First-principles data

## two-atom system of uncharged Rh and In in free space, most stable electronic state found, E = 0 for the dissociated atoms
scalar-relativistic ωB97M-V results
remark: not checked against measurements
pair potential V(r) at r = 1.4 Å: 42.75 eV
pair potential V(r) at r = 1.5 Å: 26.72 eV
pair potential V(r) at r = 1.6 Å: 16.13 eV
pair potential V(r) at r = 1.8 Å: 4.739 eV
pair potential V(r) at r = 2 Å: 0.119 eV
pair potential V(r) at r = 2.2 Å: -1.568 eV

## gaseous CrF3, name: chromium trifluoride
binary-encounter-Bethe (BEB) theory on Hartree-Fock orbitals with an ωB97M-V threshold results
remark: not checked against measurements; Hartree-Fock's electronic state may differ from DFT's
Maxwellian electron-impact ionization rate coefficient at T_e = 2 eV: 1.2e-17 m³/s
Maxwellian electron-impact ionization rate coefficient at T_e = 3 eV: 1.9e-16 m³/s
Maxwellian electron-impact ionization rate coefficient at T_e = 5 eV: 2.3e-15 m³/s
Maxwellian electron-impact ionization rate coefficient at T_e = 10 eV: 2e-14 m³/s

## wurtzite GaN (space group P6_3mc, #186), B substituting for Ga, charge state +1, total spin 1/2, approximate point group C3v
DD-PBE0 on HSE06 geometries results
total spin population on the B atoms: 0.00 electrons
total spin population on the Ga atoms: -0.01 electrons
total spin population on the N atoms: 1.01 electrons

## an adatom of Y on free-standing monolayer InSe
dielectric-dependent range-separated hybrid r2SCAN results
remark: the same atoms are lower as another defect; such values missed their lab check
transition level ε(+1/0) measured from the VBM: 2.03 eV
donor ionization energy (+1/0): 1.15 eV
absolute (+1/0) transition level (vacuum level = 0): -4.91 eV
acceptor ionization energy (0/-1): 2.62 eV
transition level ε(0/-1) measured down from the CBM: 0.56 eV
absolute (0/-1) transition level (vacuum level = 0): -4.32 eV

## CH2NCH2(ads) on Si-terminated WSi2(112), tetragonal phase
rev-vdW-DF2 results
q_Bader(ads): -1.86 e
Δφ on adsorption at 1.24 nm² per adsorbate: -0.42 eV
top harmonic vibrational frequency of the adsorbed species: 2962 1/cm

## α-cristobalite SiO2(101) with 4.9 Q³ silanols/nm², C atom (in C6H18HfN3; bonded to 2 H, N and C; one of 2 alike) of the adsorbed product of the step O-Hf(NEtMe)3* + NH3 → O-Hf(NH2)(NEtMe)2* + HNEtMe (earlier: Hf(NEtMe)4 binds at O-H and loses NEtMe as HNEtMe), surface concentration Γ = 0.61 nm⁻²
r2SCAN ΔSCF on r2SCAN+rVV10 geometries results
remark: its lab check passed, but had no case like this; the product may have lower forms
C 1s core ionization energy (relative to the vacuum level of the surface with no adsorbate, calibrated using one experimental peak): 290.65 eV

## reaction Mo(C6H6)* → Mo(cyclo[CCHCHCHCHCH])* + H* on Si-terminated tetragonal MoSi2(112)
harmonic transition-state theory on RPBE//rev-vdW-DF2 results
log10 of the forward rate constant in s⁻¹ at 200 °C: -6.0
log10 of the forward rate constant in s⁻¹ at 300 °C: -2.7
log10 of the forward rate constant in s⁻¹ at 400 °C: -0.3
log10 of the reverse rate constant in s⁻¹ at 300 °C, per site at unit coverages: -4.1

## InGaZnO4 in a low-density amorphous state at 5.53 g/cm³, O atom (bonded to 2 In and 1 Ga; 2.56 Å from the defect) at interstitial H (charge +1; as a hydroxyl; nearest metals Zn at 2.3 Å, Zn at 2.4 Å, In at 2.5 Å, Ga at 2.7 Å and Ga at 3.4 Å)
HSE06 on r2SCAN geometries results
remark: such values missed their lab check; a learned potential made the glass
¹⁷O C_Q: 4.60 MHz

## monoclinic ZrO2(-111) hydroxylated to 4.5 bridged OH groups/nm², O atom (bonded to H and C, and to Zr of the surface; donating an H bond to O) of intact adsorbed EtOH, surface concentration Γ = 0.75 nm⁻²
PBEsol ΔSCF on r2SCAN+rVV10 geometries results
remark: not checked against measurements; a bond of the surface opens
core-level O 1s binding-energy shift (relative to O bonded to H and C in gaseous EtOH): -1.59 eV

## short-circuited Mo(110)/Pca2_1-Hf0.5Zr0.5O2(001)/Mo(110) heterostructure, 8 cation planes thick, ordered alloy, bcc Mo strained to fit the film, abrupt single-domain model, polarization counted from cubic fluorite, with 1/2 O added and 1/2 H added for each outermost cation at its top interface, polarized toward the top interface
r2SCAN+rVV10 results
remark: not checked against measurements; includes any change in the interface's reconstruction
energy change from the stoichiometric interface (relative to O2 and H2 at 0 K, uncorrected): -4.77 eV per OH added

## the reaction cyclo[C(CH3)(SiCl2)CHCHCHCH]* → cyclo[C(CH3)(SiCl)CHCHCHCH]* + Cl* on Sc/Si-terminated ScSi(010) (axes c < a < b)
harmonic transition-state theory on r2SCAN+rVV10//rev-vdW-DF2 results
remark: the same calculation in rev-vdW-DF2 missed its lab check on barriers
log10 of the forward rate constant in s⁻¹ at 200 °C: 9.4
log10 of the forward rate constant in s⁻¹ at 300 °C: 10.1
log10 of the forward rate constant in s⁻¹ at 400 °C: 10.6

## In-Ga-Zn oxide (amorphous, 4:1:1 metal atomic ratio), O atom (bonded to 2 In, 1 Ga and 1 Zn; 2.78 Å from the defect) at an O vacancy holding two H (charge 0; as two H on metals; the missing O was bonded to 3 In and 1 Ga; nearest metals In at 2.2 Å, In at 2.2 Å, In at 2.2 Å, Ga at 2.3 Å and In at 3.1 Å)
r2SCAN results
remark: such values missed their lab check; a learned potential made the glass
¹⁷O C_Q: -2.94 MHz
electric-field-gradient (EFG) asymmetry η: 0.44